- reaction Ir(EtCp)(cod)* → Ir(cyclo[C(CHCH3)CHCHCHCH])(cod)* + H* on Ir(211) precovered with 7.7 NH per nm², 1.82 nm² cell, cod: 1,5-cyclooctadiene: RPBE//rev-vdW-DF2 (remark: the clean surface was searched harder than the layer; it binds differently on the clean surface) coverage-induced shift of the transition-state energy from its clean-surface value, both relative to the gas phase 1.99 eV
- SiI3* → SiI2* + I* on the Ni-terminated δ-Ni2Si(100) surface (b < a < c setting) with 13.4 Si/nm² preadsorbed, in-plane cell area 1.05 nm²: r2SCAN+rVV10//rev-vdW-DF2 (remark: the same calculation in rev-vdW-DF2 missed its lab check on clean surfaces' barriers; the surface itself rearranges; the clean surface's value is doubtful) coverage-induced shift of the transition-state energy from its clean-surface value, both relative to the gas phase 1.90 eV
- reaction Rh(CH2CHCHCH2)(Cp)* + O* → Rh(CH2CHCHCH2)* + cyclo[CH(O)CHCHCHCH]* on Rh(211) precovered with 7.9 O per nm², in-plane cell area 1.78 nm²: rev-vdW-DF2 (remark: this method missed its lab check on clean surfaces' barriers; the surface itself rearranges; the layer rearranges into a higher form than its reference, and a lower one may exist; the clean surface's value is doubtful; only an estimate, as no saddle converged; the clean surface's cell may differ in width) coverage-induced shift of the transition-state energy from its clean-surface value, both relative to the gas phase 4.15 eV
- reaction NiCp(NO)* + H* → Ni(NO)* + CpH* on Si-terminated NiSi2(111) precovered with 7.8 H per nm², in-plane cell area 1.15 nm²: optB88-vdW//rev-vdW-DF2 (remark: the same calculation in rev-vdW-DF2 missed its lab check on clean surfaces' barriers; the surface itself rearranges; the layer rearranges into a higher form than its reference, and a lower one may exist; the clean surface was searched harder than the layer; DFT didn't follow the whole path; it binds differently on the clean surface) coverage-induced shift of the transition-state energy from its clean-surface value, both relative to the gas phase 0.61 eV
- the reaction SiHCl3* → SiCl3* + H* on Ni/Si-terminated NiSi(111) precovered with 1.9 acac per nm², 1.54 nm² cell, acac: acetylacetonate: RPBE//rev-vdW-DF2 (remark: the clean surface's cell may differ in width) coverage-induced shift of the transition-state energy from its clean-surface value, both relative to the gas phase 0.50 eV
- reaction SiH3N(CH3)2* → SiH2N(CH3)2* + H* on Si-terminated C54-TiSi2(111) precovered with 3.9 (Cp) per nm², in-plane cell area 1.82 nm²: r2SCAN+rVV10//rev-vdW-DF2 (remark: the same calculation in rev-vdW-DF2 missed its lab check on clean surfaces' barriers; the layer has a lower arrangement that the search missed; getting through the layer probably has a higher barrier; it binds differently on the clean surface; the clean surface's cell may differ in width) coverage-induced shift of the transition-state energy from its clean-surface value, both relative to the gas phase 1.17 eV
- surface reaction SiH4(ads) → SiH3(ads) + H(ads) on Co/Si-terminated CoSi(100) initially covered with PF3 at 4.3 per nm², in-plane cell area 1.17 nm²: rev-vdW-DF2 (remark: this method missed its lab check on clean surfaces' barriers; the clean surface's value is doubtful) coverage-induced shift of the transition-state energy from its clean-surface value, both relative to the gas phase 0.07 eV
- reaction Ru(cod)(CO)3* → Ru(cod)(CO)2* + CO* on Ru(0001) precovered with 7.5 CO per nm², 1.59 nm² cell, cod: 1,5-cyclooctadiene: RPBE//rev-vdW-DF2 (remark: the clean surface's value is doubtful; the top lies below the separated reactants or products) coverage-induced shift of the transition-state energy from its clean-surface value, both relative to the gas phase 2.15 eV
- CH3CH(CH3)OH* → CH3C(CH3)OH* + H* on Mo(110) already carrying 1.7 × 10¹⁴ C6H6/cm², in-plane cell area 1.75 nm²: r2SCAN+rVV10//rev-vdW-DF2 (remark: the same calculation in rev-vdW-DF2 missed its lab check on clean surfaces' barriers; the clean surface's cell may differ in width) coverage-induced shift of the transition-state energy from its clean-surface value, both relative to the gas phase 0.31 eV
- the reaction SiH3N(CH3)2* → SiH2N(CH3)2* + H* on Si-terminated TaSi2(10-12) precovered with 7.9 Cl per nm², 1.53 nm² cell: rev-vdW-DF2 (remark: this method missed its lab check on clean surfaces' barriers; the layer has a lower arrangement that the search missed; the surface itself rearranges; the layer rearranges into a higher form than its reference, and a lower one may exist; may include a further rebuilding of the surface) coverage-induced shift of the transition-state energy from its clean-surface value, both relative to the gas phase 1.01 eV
- reaction Al(CH3)2Cl* → Al(CH3)Cl* + CH3* on Al/Ni-terminated NiAl(110) precovered with 3.0 (EtCp) per nm², in-plane cell area 1.64 nm²: optB88-vdW//rev-vdW-DF2 (remark: the same calculation in rev-vdW-DF2 missed its lab check on clean surfaces' barriers; it binds differently on the clean surface; the clean surface's cell may differ in width) coverage-induced shift of the transition-state energy from its clean-surface value, both relative to the gas phase 1.47 eV
- reaction Cu(hfac)(cod)* → Cu(cyclo[CH2CH2CHCHCH2CHCHCH])(hfac)* + H* on Al-terminated θ-CuAl2(001) precovered with 1.6 hfac per nm², 1.83 nm² cell, cod: 1,5-cyclooctadiene, hfac: hexafluoroacetylacetonate: r2SCAN+rVV10//rev-vdW-DF2 (remark: the same calculation in rev-vdW-DF2 missed its lab check on clean surfaces' barriers; the barrier may be far too high, as the path may not begin at the reactant's lowest pose; the surface itself rearranges; the layer rearranges into a higher form than its reference, and a lower one may exist; the barrier may be too low, as DFT didn't follow the whole path; it binds differently on the clean surface) coverage-induced shift of the transition-state energy from its clean-surface value, both relative to the gas phase 0.97 eV
- surface reaction Al(CH3)Cl(a) → AlCl(a) + CH3(a) on Al-terminated Al3Ta(110) with C preadsorbed at 9.3 atoms nm⁻², in-plane cell area 1.4 nm²: rev-vdW-DF2 (remark: this method missed its lab check on clean surfaces' barriers; the layer has a lower arrangement that the search missed; the surface itself rearranges; the search may have missed a lower arrangement of the layer; may include a further rebuilding of the surface; the clean surface was searched harder than the layer; only an estimate, as no saddle converged) coverage-induced shift of the transition-state energy from its clean-surface value, both relative to the gas phase -1.48 eV
- reaction AlH3(N(CH3)3)* → AlH2(N(CH3)3)* + H* on Al-terminated RuAl(100) precovered with 1.9 chd per nm², 1.61 nm² cell, chd: 1,3-cyclohexadiene: RPBE//rev-vdW-DF2 (remark: the clean surface's cell may differ in width) coverage-induced shift of the transition-state energy from its clean-surface value, both relative to the gas phase 0.05 eV
- elementary step Al(C2H5)3* → Al(C2H5)2* + C2H5* on Al3Sc(111) (Al/Sc termination) precovered with 2.5 Cp per nm², in-plane cell area 2.03 nm²: r2SCAN+rVV10//rev-vdW-DF2 (remark: the same calculation in rev-vdW-DF2 missed its lab check on clean surfaces' barriers; the clean surface's cell may differ in width) coverage-induced shift of the transition-state energy from its clean-surface value, both relative to the gas phase 0.54 eV
- SiH2Cl2* → SiHCl2* + H* elementary reaction on Si-terminated IrSi ((011) facet, axes b < a < c) with an F precoverage of 5.1 per nm², in-plane cell area 1.57 nm²: optB88-vdW//rev-vdW-DF2 (remark: the same calculation in rev-vdW-DF2 missed its lab check on clean surfaces' barriers; the clean surface's value is doubtful) coverage-induced shift of the transition-state energy from its clean-surface value, both relative to the gas phase -0.16 eV